* baddeleyite-type HfO2, substitutional Nb impurity at the Hf site paired with a substitutional Si impurity at the Hf site (NbHf–SiHf), total spin moment of 2 μB in the -1 charge state and 1 μB in the -2 charge state, with a metastable structure in the -1 charge state: hybrid DFT (HSE06) (remark: may be a broken-symmetry spin state) double acceptor level (−/2−) above Ev 4.46 eV, double acceptor level (−/2−) below Ec 1.26 eV
* ordered Ga0.875Al0.125As (F-43m), substitutional Ni impurity at the Al site (NiAl), ordered phase of the alloy: r²SCAN with HSE06 band edges (remark: spin-orbit coupling matters here, and is left out; less sure for a partly filled d or f shell; a charge may not be stable; this method missed its lab check) double acceptor level (−/2−) above Ev 1.30 eV, double acceptor level (−/2−) below Ec 0.19 eV